Simulation summary

compound; space group; method; remark; excess enthalpy over a mechanical mixture of P2/m RbNaCdTe2 and P2/m RbNaCdSe2 [meV/atom]
Rb2Na2Cd2TeSe3; Pm; DFT (LDA); doubtful: it includes the strain energy of another functional's geometry; 5.189